Calculated properties

## rhombohedral Mn₃TiVZr(011̄2) [No. 160]
DFT (r2SCAN) results
surface energy σ: 2.15 J/m^2

## Mn23B6 [Fm-3m], (110) surface
DFT (r2SCAN) results
surface energy σ: 2.12 J/m^2

## rhombohedral Na₆O₆W(101̄1) [No. 148]
DFT (r2SCAN) results
surface energy σ: 0.58 J/m^2

## Ba4Mn2TaSbO11F [Cm], (110) surface
DFT (r2SCAN) results
surface energy σ: 1.01 J/m^2